Simulation summary

formula; space group; case; functional; remark; result; measured
Mo-Co-Ni-Ag compound Mo4Co2NiAg; Pmm2; -; PBEsol; -; mean atomic volume 13 Å³/atom; -
strontium chromium niobium oxide Sr2CrNbO6; Fm-3m; FM spin arrangement; PBEsol; -; mean atomic volume 12 Å³/atom; -
barium uranium zinc oxide Ba2UZnO6; Fm-3m; +4.5% biaxial strain in (001), no Poisson relaxation; EV93; -; "mean electronic dielectric constant ε_∞ 4.544; long-wavelength refractive index n_∞ averaged over polarisation directions 2.132"; -
SrCo3; R-3m; -; PET-OMat-S (machine-learned potential); -; mean atomic volume 19 Å³/atom; -
Pd-Al compound PdAl2; Fm-3m; at a pressure of 4 GPa; LDA; -; mean atomic volume 16 Å³/atom; -
CH4N2Te; Pnma; -; PBEsol+D3; -; calculated band-gap energy 2.8 eV; -
hafnium titanium vanadium germanide HfTiV2Ge2; Cmcm; -; LDA; doubtful: it includes the strain energy of another functional's geometry; energy difference ΔE with respect to the I4mm ordered configuration 1.763 meV atom⁻¹; -
silver selenide Ag2Se3; Immm; cell parameters taken from Ag2Te3; r2SCAN; -; calculated band-gap energy 0.0 eV; -
tin indium telluride SnIn4Te7; P-3m1; cell parameters taken from SnSb4Te7; revTPSS; -; calculated band-gap energy 0.0 eV; -
Pd2Co3Pt2Ni; I-4m2; -; r2SCAN; -; E_form -0.1 eV atom⁻¹; -
Y2NiZn3; Pmm2; -; MACE-MPA-0 (machine-learned potential); -; lowest zone-centre optic mode frequency (negative when imaginary) 68.76 cm⁻¹; -
molybdenum germanide Mo3Ge; P6_3/mmc; -; HSE06; -; E_form 0.0 eV atom⁻¹; Mo3Ge (Pm-3n): formation enthalpy -21 kJ/mol
zirconium tungsten chromium carbide ZrWCrC; P-6m2; -; PET-OMat-S (machine-learned potential); -; lowest zone-centre optic mode frequency (negative when imaginary) -51.93 cm⁻¹; -
Ti-Fe-Ga compound Ti3Fe4Ga; P4/mmm; -; WC; -; "reflectance R at λ = 589 nm 57.14 %; RI at 589 nm 4.229; extinction coefficient k at 589 nm 3.483; RI at 193 nm 1.093; extinction coefficient k at 193 nm 2.065"; -
Ta-Ru compound Ta3Ru; P4/mmm; -; MACE-MPA-0 (machine-learned potential); -; mean atomic volume 17 Å³/atom; -
indium scandium zinc oxide InScZnO4; R3m; -1% (0001) biaxial strain; r2SCAN; -; "lattice parameter a 3.378 angstrom; lattice parameter c 26.67 angstrom; density ρ 5.467 g/cm³; average nearest-neighbor distance ⟨d_NN⟩ 2.027 angstrom; shortest center-to-vertex distance in the Zn coordination polyhedron 1.971 angstrom; d_max from Zn to its first coordination shell 2.029 angstrom"; -